Computed values

Calculations on an O atom (bonded to 3 In and 1 Ga at 1.87 to 2.41 Å) in amorphous InGaO_x (In/Ga = 1/1) (defect-free, quenched sample 1) with HSE06 on r2SCAN geometries (remark: such values missed their lab check; a learned potential made the glass) yield a quadrupole coupling C_Q of ¹⁷O of -2.25 MHz.